DFT results

[DFT (PBEsol)] GaMn2W(110) surface [P4/mmm], 4.2 Å slab: net magnetization = 0.8 μB/atom
[HISS] GaZnFe4(110) surface [C2/m], 10.5 Å slab: net magnetization = 1.9 μB/atom
[r2SCAN meta-GGA] MnAuAg [I4mm], (100) surface, 6.6 Å film: net magnetization = 1.5 μB/atom
[r2SCAN meta-GGA] NiFe2Mn(11-20) surface [R-3m], 4.9 Å slab: net magnetization = 2.7 μB/atom
[DFT-LDA] Zn3CrZr4(110) surface [P4/mmm], 11.6 Å slab: net magnetization = 0.1 μB/atom
[HISS] AcCuTeO6 [P312], (11-20) surface, 10.4 Å film: net magnetization = 0.1 μB/atom
[r2SCAN meta-GGA] FeCo6Ni5 [Immm], (001) surface, 10.3 Å film: net magnetization = 1.5 μB/atom
[rVV10] Ta2NiS4 [P-3m1], sheet, 1 layer: net magnetization = 0.1 μB/atom
[HSE06 hybrid DFT] NaFeH3 [P63/mmc] (remark: doubtful: the run may have ended in a false, metastable or unconverged electronic or spin state): net magnetization = 0.5 μB/atom
[DFT (PBEsol)] Co3MnB2(110) surface [Fmm2], 5.4 Å slab: net magnetization = 0.9 μB/atom
[r2SCAN meta-GGA] Fe2Pd5Ni [I4/mmm]: net magnetization = 1.1 μB/atom
[DFT (PBEsol)] TiLiRb2Cl6(10-10) surface [P-3m1], 18.1 Å slab: net magnetization = 0.1 μB/atom